Computed values

Formula  Symmetry  System  Method  Net moment [μB per atom]
TmBi₂O₄Cl  P4/mmm  -  DFT (PBEsol)  0.2
Zn₃InFeO₆  R3m  -  r2SCAN meta-GGA  0.5
FeSe  P6₃/mmc  -  PBEsol+SOC  1.0
W₆Fe₇  R-3m  -  HSE06 hybrid DFT  1.4
ordered Mn₃Si₁.₅Ge₀.₅  R3m  under an applied pressure of 3 GPa  r2SCAN meta-GGA  1.1
HfNbCrN3  C2  -  HSE12s  0.4
UPd₅Al₂  I4/mmm  +0.75% equibiaxial strain in (110)  DFT (PBEsol)  0.3
ErZn5  P6/mmm  -  r2SCAN meta-GGA  0.5
Co₃Ag₇  C2/m  at the lattice parameters of Co₃Pt₇  DFT (PBEsol)  0.5
Mn₃Fe₂Ni  I4/mmm  -  r2SCAN meta-GGA  1.8
Ti₂CuAl₃  P6₃/mmc  [11-20]–[0001] shear strain: +2.4%  r2SCAN meta-GGA  0.3
Cr₂GaN  R-3m  -  r2SCAN meta-GGA  1.2